Calculated properties

tetragonal FNPu (P4/nmm, tetragonal); r2SCAN; m(Pu) 3.69 μ_B
orthorhombic CuTi2Zr (Immm, orthorhombic); r2SCAN; m(Ti) 0.64 μ_B; m(Cu) 0.03 μ_B
triclinic Br5PuSn (P-1, triclinic); r²SCAN+rVV10; m(Pu) 4.80 μ_B
orthorhombic CoCsS3U (Cmcm, orthorhombic); r²SCAN+rVV10; m(Co) 1.91 μ_B; m(U) -1.96 μ_B
Na3NpF8 (I4/mmm); r2SCAN; m(Np) 1.79 μ_B
orthorhombic Ag2CoF7Ni (Imma, orthorhombic); r²SCAN+U; m(Ni) -1.72 μ_B; m(Co) 3.09 μ_B
K3CeCd2O6 (C2/m); r2SCAN; m(Ce) -0.03 μ_B; m(Cd) 0.05 μ_B
rhombohedral Pu3Rb4S8U (R-3m, rhombohedral); r²SCAN+rVV10; m(U) 2.43 μ_B; m(Pu) 4.81 μ_B